Simulation summary

C12H12CdCl2N2O2 [P-1], S on O's site, in equilibrium with the phases into which the crystal would decompose by r2SCAN+rVV10 with HSE06 band edges → formation energy E$_{f}$ of the defect with charge +1 for a Fermi level at the top of the valence band 1.16 eV, formation energy E$_{f}$ of the defect with charge 0 for a Fermi level at the top of the valence band 0.93 eV
(110)-oriented Mg$_{4}$MnSeTe$_{4}$ surface [I-4], terminated by half a layer of Te, with Mn beneath, from the bulk band edges by r2SCAN+rVV10 → E$_{vac}$ − E$_{VBM}$ 5.98 eV
Y2Hf2O5Se2 [I4/mmm], Nb on Hf's site by DD-RSH-CAM → charge-state transition level (+1/0) referenced to the VBM 1.50 eV, charge-state transition level (+1/0) under the CBM 2.11 eV, charge-state transition level (0/-1) referenced to the VBM 2.71 eV, charge-state transition level (0/-1) under the CBM 0.90 eV
alpha-Si3N4 [P31c], P on N's site, site 6c at 0.0 0.69 0.04 by DD-RSH-CAM (remark: further charges may be stable) → zero-phonon line energy E$_{ZPL}$ for capture of an electron by the defect with charge +1 5.64 eV, reorganisation energy λ for electron capture by a centre of charge +1 0.81 eV, mean phonon energy E$_{ph}$ for capture of an electron by the +1 charge state 85 meV, lower-bound Huang-Rhys factor for capture of an electron by the defect with charge +1 9.5, classical barrier height E$_{b}$ for radiationless electron capture at defect charge +1 7.25 eV, emission maximum assuming radiative electron capture by a center of charge +1 4.83 eV
norsethite barium magnesium carbonate [R-3c], missing Ba atom by HSE06 (remark: further charges may be stable) → charge-state transition level (-1/-2) referenced to the VBM 0.95 eV, charge-state transition level (-1/-2) under the CBM 5.33 eV
AgCuHgS$_{4}$Si [I-4], missing Ag atom, in the growth that favours it most by r2SCAN with HSE06 band edges → formation energy E$_{f}$ of the defect with charge +1 for a Fermi level at the top of the valence band 1.67 eV, formation energy E$_{f}$ of the defect with charge 0 for a Fermi level at the top of the valence band 1.06 eV, formation energy E$_{f}$ of the defect with charge -1 for a Fermi level at the top of the valence band 1.12 eV
(010)-oriented Mn$_{3}$S$_{8}$Ta$_{2}$ surface [Pbam], S-terminated, with Mn and S beneath by r2SCAN → vacuum work function 5.31 eV
NiO$_{6}$ReSr$_{2}$ [I4/m] by r2SCAN → μ_Ni 1.68 μ_B, μ_Re 0.45 μ_B
cubic yttrium sesquioxide, Ca–Si defect pair (Ca$_{\mathrm{Y}}$–Si$_{\mathrm{Y}}$) by r2SCAN → binding energy E$_{b}$ for Ca$_{\mathrm{Y}}$ (q = -1) + Si$_{\mathrm{Y}}$ (q = +2) → (Ca$_{\mathrm{Y}}$–Si$_{\mathrm{Y}}$) (q = +1) (positive means attraction) 0.78 eV, binding energy E$_{b}$ for Ca$_{\mathrm{Y}}$ (q = -1) + Si$_{\mathrm{Y}}$ (q = +1) → (Ca$_{\mathrm{Y}}$–Si$_{\mathrm{Y}}$) (q = 0) (positive means attraction) 0.46 eV, binding energy E$_{b}$ for Ca$_{\mathrm{Y}}$ (q = -1) + Si$_{\mathrm{Y}}$ (q = -1) → (Ca$_{\mathrm{Y}}$–Si$_{\mathrm{Y}}$) (q = -2) (positive means attraction) -0.19 eV
orthorhombic BaPd$_{4}$B [Pnma], (011) face, BaPd termination above PdB by r2SCAN → mean tensile surface stress (τ$_{11}$ + τ$_{22}$)/2 1.3 N/m
manganese(II) carbodiimide (MnCN$_{2}$) [R-3m], (10-14) facet, N-terminated, with MnC beneath, from the bulk band edges by r2SCAN → E$_{vac}$ − E$_{VBM}$ 5.17 eV
CrNb3S6 [P6322], (0001) surface, ending in half a plane of Cr over 3 S by r2SCAN → site-projected magnetic moment of the outermost Cr atoms 3.55 μ_B
Gd2TiSnO7 [Fd-3m], random alloy by r2SCAN → E$_{f}$ -3.19 eV per atom
half-Heusler ScPdSb [F-43m], Te on Sb's site by DD-RSH-CAM (remark: further charges may be stable) → charge-state transition level (+1/0) referenced to the VBM 0.28 eV, charge-state transition level (+1/0) under the CBM 0.03 eV
LiTaO3, Na migration by the interstitial mechanism, rhombohedral, charge +1 by r2SCAN (remark: this method missed its lab check) → migration energy for three-dimensional diffusion 2.26 eV
orthorhombic Bi2Se3 [Pnma], interstitial H by r2SCAN+rVV10 with HSE06 band edges → charge-state transition level (+1/-1) referenced to the VBM 1.19 eV, charge-state transition level (+1/-1) under the CBM 0.34 eV
CdCsHoTe$_{3}$ [Cmcm], Pr atom occupying a Cd lattice site by HSE06 (remark: 4f levels left out) → charge-state transition level (+1/0) referenced to the VBM 1.66 eV, charge-state transition level (+1/0) under the CBM 0.53 eV, charge-state transition level (0/-1) referenced to the VBM 2.09 eV, charge-state transition level (0/-1) under the CBM 0.10 eV
cristobalite-type BPO4 [I-4], Cl on O's site, in the growth that favours it most by r2SCAN with HSE06 band edges → E$_{form}$ (E$_{F}$ at midgap) 2.67 eV
C12H16CaK2N12O16 [C2/m], self-trapped electron by r2SCAN+rVV10 → energy gain upon self-trapping 0.90 eV, energy level below the conduction band minimum 3.22 eV, strain energy of the distorted lattice 2.32 eV
barium calcium borate fluoride (BaCa(BO$_{3}$)F) [Cm], (010) facet, O-terminated, with CaF beneath by r2SCAN → E$_{SS}$ − E$_{V}$ (filled surface states) 0.52 eV, mean tensile surface stress (τ$_{11}$ + τ$_{22}$)/2 1.5 N/m
dolomite-type B$_{2}$CaO$_{6}$Sn, missing Ca atom by r2SCAN with HSE06 band edges → zero-phonon line energy E$_{ZPL}$ for capture of an electron by the defect with charge -1 3.75 eV, reorganisation energy λ for electron capture by a centre of charge -1 1.40 eV, mean phonon energy E$_{ph}$ for capture of an electron by the -1 charge state 86 meV, lower-bound Huang-Rhys factor for capture of an electron by the defect with charge -1 16.2, classical barrier height E$_{b}$ for radiationless electron capture at defect charge -1 0.99 eV, emission maximum assuming radiative electron capture by a center of charge -1 2.35 eV
AgPS [Pnma], N atom occupying a S lattice site by r2SCAN with HSE06 band edges → charge-state transition level (0/-1) referenced to the VBM 0.05 eV, charge-state transition level (0/-1) under the CBM 0.84 eV
(001)-oriented C$_{9}$H$_{10}$AgNO$_{2}$ surface [P2$_{1}$], H-terminated, with H (out of CH), C (out of CH), H, C, C and CH beneath by r2SCAN+rVV10 → E$_{surf}$ 0.13 J/m^2
(10-10)-oriented Ba$_{3}$FeN$_{3}$ surface [P6$_{3}$/m], Ba-terminated, with N beneath by r2SCAN → mean tensile surface stress (τ$_{11}$ + τ$_{22}$)/2 0.8 N/m